Simulation summary

* gas-phase reaction GeMe2Cl2 → GeMe2Cl + Cl: ωB97M(2)//PBE0-D3(BJ) bond dissociation energy at 298 K (as an enthalpy) 420.3 kJ mol⁻¹
* gas-phase dissociative electron attachment e⁻ + ZrCpF2 → ZrCpF + F⁻: PBE0-D3(BJ)//ωB97X-D3(BJ) (remark: not checked against measurements) thermochemical threshold at 0 K 3.30 eV
* amorphous In-Ga-Zn oxide (In:Ga:Zn = 1:4:1), O atom (bonded to 3 Ga at 1.84 to 1.95 Å), defect-free, quenched sample 2: LAK on r2SCAN geometries (remark: such values missed their lab check; a learned potential made the glass) ¹⁷O quadrupole coupling constant (C_Q) 5.61 MHz
* Ir(111) with adsorbed cyclo-CCCH2CH2CCCH2CH: rev-vdW-DF2 (remark: this method missed its lab check) E_f (vs. CH4(g), H2(g)) 6.97 eV
* CoCl2* + SiCl3* → CoCl* + SiCl4* step on the (111) surface of CoSi2 with Si termination: optB88-vdW//rev-vdW-DF2 (remark: this method puts whole depositions too far uphill) reaction energy with each species adsorbed separately 0.69 eV
* HfO2 in P21/c, baddeleyite structure, axes a < b < c, β = 100°, in tension along [10-1], other stresses relaxed: HSE06 on r2SCAN geometries (remark: the same calculation in r2SCAN missed its lab check; the functionals may not fail in the same way) ideal strength in tension, estimated at the strain where the r2SCAN stress peaks 17.3 GPa
* wurtzite AlN(0001) capacitor with short-circuited Cu(001) electrodes, film thickness 8 cation planes, face-centered cubic copper strained in-plane to match the film, atomically sharp interfaces, single-domain state: r2SCAN+rVV10 (remark: this method missed its lab check; the electrode is strained by up to 6.4%; includes any change in the interface's bonding) change in electron Schottky barrier height on polarization reversal (P away from minus toward the electrode) 0.87 eV, thick-film-scaled change in the interfacial barrier EC − EF on ferroelectric switching (P away from minus toward the electrode) 0.90 eV, effective interfacial screening length 0.029 Å
* cyclo[CCH(O)CH2CH2CCHCH2CH] adsorbed on Rh(211): RPBE//rev-vdW-DF2 (remark: the same calculation in rev-vdW-DF2 missed its lab check) formation energy w.r.t. H2O(g) + CH4(g) + H2(g) 10.57 eV
* InAs, As-site C (C_As), net charge -1 per defect, number density 1 x 10^20/cm^3, scattering by free charge carriers excluded: PBEsol (partly with r2SCAN force constants) + T-matrix and Boltzmann transport (remark: the same calculation in r2SCAN missed its lab check on dopants that give free carriers; the defect's scattering is probably a little low; the host's gap nearly or wholly closes in this functional) average phonon-defect scattering rate at 0.5 THz due to force-constant changes only 0.029 ns⁻¹, average phonon-defect scattering rate at 1 THz due to force-constant changes only 1.7 ns⁻¹, average phonon-defect scattering rate at 1.5 THz due to force-constant changes only 42 ns⁻¹, average phonon-defect scattering rate at 2 THz due to force-constant changes only 67 ns⁻¹
* phosphosilicate glass with one P to eight Si (modelled as Si32P4O74), reaction P=O + NH3 → P(NH2)-OH of one molecule with one P=O bond, at one 1.45 Å bond picked for a low transition state and for a low product, with the attacked P bonded to 4 O, and the double bond's O to 1 P: rev-vdW-DF2 on r2SCAN+rVV10 geometries (remark: not checked against measurements; the glass is a bond-switching model; other bonds change too) pre-reactive complex energy relative to the separated reactants (free molecule and empty glass) -0.72 eV
* breaking of the Ge-Sn bond in a cluster model of GeSn, Ge(OH)3-SnH3, on reaction with HF2⁻ in the aqueous phase, 3 additional explicit water molecules, 1 M etchant, associative mechanism: PBE0-D3(BJ)/SMD//B3LYP-D4 (remark: this method missed its lab check) Gibbs free energy of activation ΔG‡ at 25 °C for the greatest climb from the reactants or any previously reached minimum 110.4 kJ mol⁻¹, per-bond log10 TST rate (rate in s⁻¹) for 1 M etchant at T = 25 °C -6.5
* Si(110) surface with all other surface sites capped by H, reaction SiH2Cl2(g) → SiHCl2* + H* (dissociative adsorption; SiHCl2 goes to the Ge atom and H to the Si atom) at two bonded surface atoms (bare Si and bare Ge), 1.25 nm² simulation cell: HSE06-D3(BJ)//r2SCAN+rVV10 with a ωB97M-V cluster correction (remark: r2SCAN+rVV10 missed its lab check on barriers) activation energy with respect to the adsorbed reactant 0.53 eV, transition state energy with respect to the isolated reactants 0.04 eV, reverse barrier 2.32 eV, energetic span δE, max(Ej − Ei) with state j after state i 0.53 eV